- BaCoSi2, (100) film, about 10 Å thick (on the ordered crystal's own axes), with Sr for the outermost Ba: hybrid DFT (HSE06) DOS near E<sub>F</sub> (about ±0.2 eV) 0.425 states/eV per atom
- Hf<sub>2</sub>MoSi<sub>2</sub> [P4/mbm, tetragonal]: DFT (PBEsol) incompressibility 184 GPa
- TiRuFeAl [F-43m, cubic]: DFT (r2SCAN) DOS near E<sub>F</sub> (about ±0.2 eV) 0.766 states/eV per atom, avg. Fermi velocity v<sub>F</sub> 2.331 10⁵ m/s, spin polarization near E<sub>F</sub> -84.12 %, C<sub>11</sub> 173.4 GPa, C<sub>12</sub> 162.5 GPa, C<sub>44</sub> -206.8 GPa
- (010)-oriented ordered AgTe<sub>0.5</sub>S<sub>1.5</sub> surface [Cc, monoclinic], 17.0-Å-thick slab: HISS+SOC E<sub>vac</sub> − E<sub>VBM</sub> 6.06 eV
- La2Rh3ZnSi4 [P-4m2], Au substituting for Rh (5-fold site), 1 in 12: MS0 (remark: doubtful: it includes the strain energy of another functional's geometry) energy of substitution 0.36 eV
- ordered Ta<sub>2</sub>W<sub>0.5</sub>Mo<sub>0.5</sub> [P4/mmm, tetragonal]: DFT (PBEsol) cell volume per atom 16.8 Å3/atom
- (100)-oriented TeSO<sub>4</sub> surface [Ima2, orthorhombic], 9.9-Å-thick slab: BEEF-vdW E<sub>vac</sub> − E<sub>CBM</sub> 4.57 eV
- (110)-oriented RbPS<sub>3</sub> surface [Immm, orthorhombic], 5.4-Å-thick slab: hybrid DFT (HSE06) computed direct gap E<sub>g</sub>,dir 3.232 eV
- (111)-oriented Cs<sub>2</sub>ThCl<sub>6</sub> surface [Fm-3m, cubic], 6.2-Å-thick slab: r²SCAN+rVV10 E<sub>vac</sub> − E<sub>CBM</sub> 1.97 eV
- Sn<sub>2</sub>GeS<sub>2</sub>Se<sub>4</sub> [C2/m, monoclinic], bismuth-on-tin substitution, substitution level 1/6: PET-OMat-S+D3(BJ) (machine-learned potential) energy of substitution 1.06 eV
- V3Ru3Ga2 [R3m], (11-20) surface, 6.3 Å film: DFT (PBEsol) γ<sub>surf</sub> 2.45 J m⁻²
- Zr5AlSn2 [C2/c], neutral Zr-on-Sn antisite, 32-atom cell: r²SCAN+SOC DOS near E<sub>F</sub> (about ±0.4 eV) 0.891 states/eV per atom
- Ba<sub>3</sub>SrTa<sub>2</sub>O<sub>9</sub> [P-3m1, trigonal], germanium-on-tantalum substitution, substitution level 1/4: DFT (PBEsol) total spin magnetic moment of the cell 1 μB, maximum local spin moment 0.217 μB
- MgHf<sub>2</sub>O<sub>5</sub> [Cmcm, orthorhombic]: MACE-MPA-0 (machine-learned potential) cell volume per atom 13.6 Å3/atom
- Cd<sub>3</sub>S<sub>2</sub>Se [Fdd2, orthorhombic]: hybrid DFT (HSE06) cell volume per atom 26.6 Å3/atom
- (101)-oriented Zr<sub>4</sub>AuGa surface [P4/mcc, tetragonal], 6.3-Å-thick slab: DFT (PBEsol) γ<sub>surf</sub> 1.78 J m⁻²
- Ba2Fe2OSe2F2 [I4/mmm], (100) surface, 8.2 Å film: DFT (r2SCAN) DOS near E<sub>F</sub> (about ±0.2 eV) 0.132 states/eV per atom, spin polarization near E<sub>F</sub> -99.76 %, maximum local spin moment 3.586 μB
- Ti<sub>7</sub>TaC<sub>4</sub> [R3m, rhombohedral], neutral nitrogen interstitial, supercell size: 24 atoms: DFT (PBEsol) DOS near E<sub>F</sub> (about ±0.4 eV) 0.489 states/eV per atom
- La<sub>2</sub>Pd<sub>4</sub>Ga<sub>3</sub>Si [C222, orthorhombic], neutral antisite silicon on the gallium sublattice (4-fold site), 30-atom cell, μ<sub>i</sub> = μ<sub>i</sub>(pure element): BEEF-vdW (remark: doubtful: it includes the strain energy of another functional's geometry) energy of formation -0.12 eV
- (0001)-oriented In<sub>2</sub>Te surface [P-3m1, trigonal], 16.6-Å-thick slab: WC DOS near E<sub>F</sub> (about ±0.2 eV) 0.345 states/eV per atom
- NbCoC<sub>2</sub> [P4/mmm, tetragonal]: DFT (r2SCAN) DOS near E<sub>F</sub> (about ±0.4 eV) 0.431 states/eV per atom, Voigt–Reuss–Hill shear modulus 150.8 GPa, isotropic Young's modulus in the Voigt–Reuss–Hill (VRH) scheme 385.6 GPa, energy of mixing ΔE<sub>mix</sub> (reference states: NbC and CoC, both in space group Fm-3m) 147.7 meV per atom, Voigt-Reuss-Hill Poisson ratio ν<sub>VRH</sub> 0.278, longitudinal sound speed in the polycrystalline material 8.187 km/s
- Mn<sub>2</sub>Ga<sub>2</sub>Se<sub>5</sub> [P-3m1, trigonal], two-dimensional (2D) nanosheet, 2 ML: DFT-LDA (remark: not the ground state) net magnetic moment μ 1.05 μ_B/atom
- Nb<sub>14</sub>ZnSn [P4/mmm, tetragonal], tungsten-on-niobium substitution (site 1 of 5), substitution level 1/28: DFT (PBEsol) energy of substitution -0.14 eV
- CsHf<sub>2</sub>Br<sub>9</sub> [P2/c, monoclinic], sulfur-on-bromine substitution (site 2 of 5), substitution level 1/36: hybrid DFT (HSE06) lattice parameter a 10.71 angstrom, b 7.420 angstrom, unit-cell parameter c 13.48 angstrom, average nearest-neighbor distance at the doped site 2.410 angstrom, volume change per atom 2.160 %
- Li3TaNb2Co3Al3 [Cc]: SG4 (remark: doubtful: the gap is so narrow that the bands may be crossed or inverted) computed VBM–CBM gap 0.05 eV
- (100)-oriented SrRhGa surface [P4/nmm, tetragonal], 17.4-Å-thick slab: r²SCAN+SOC (remark: doubtful: it includes the strain energy of another functional's geometry) γ<sub>surf</sub> 1.02 J m⁻²
- AcIrCoO<sub>6</sub> [P312, trigonal]: TM spin polarization near E<sub>F</sub> -4.92 %, maximum local spin moment 1.087 μB
- D022 VAl3 [I4/mmm], Ge substituting for V, 1 in 9: vdW-DF2 energy of substitution 3.50 eV
- Zr4TaNb3N8 [Amm2], neutral N vacancy (next to 1 Nb, 1 Ta and 4 Zr), 32-atom cell: DFT (r2SCAN) DOS near E<sub>F</sub> (about ±0.4 eV) 0.386 states/eV per atom
- Au<sub>5</sub>Ag, slab model of the (10-10) surface, t<sub>film</sub> ≈ 9 Å, surface ∥ parent {11-20}_hex: DFT (r2SCAN) work function 5.00 eV
- ZrTaCoSi2 [I-4m2], (100) surface, 3.8 Å film: PET-OMat-S (machine-learned potential) γ<sub>surf</sub> 1.81 J m⁻²
- Mg<sub>6</sub>LaSc [P4/mmm, tetragonal], tungsten-on-scandium substitution, substitution level 1/4: PET-OMAD-S (machine-learned potential) energy of substitution 3.16 eV